crystal; space group; system; theory; remark; result
TiSi2; Fddd; randomly distributed F_Si substitutional defects, 6.2 defects per 100 lattice sites, i.e. 9% of the Si sublattice; PBEsol; many defects may have changed form on relaxing; "smallest nearest-neighbour separation between fluorine atoms 2.34 angstrom; closest F···Ti contact 1.95 angstrom; closest F···Si contact 2.36 angstrom; smallest nearest-neighbour separation between titanium atoms 2.73 angstrom; closest Ti···Si contact 2.46 angstrom; smallest nearest-neighbour separation between silicon atoms 2.34 angstrom"
NiSi2; Fm-3m; randomly placed F atoms on Si sites, 2.9 per 100 lattice sites, or 4% of the Si sites; PBEsol; "many defects may have changed form on relaxing; not fully relaxed"; "smallest nearest-neighbour separation between fluorine atoms 2.31 angstrom; closest F···Ni contact 1.94 angstrom; closest F···Si contact 1.67 angstrom; smallest nearest-neighbour separation between nickel atoms 3.51 angstrom; closest Ni···Si contact 2.15 angstrom; smallest nearest-neighbour separation between silicon atoms 2.48 angstrom"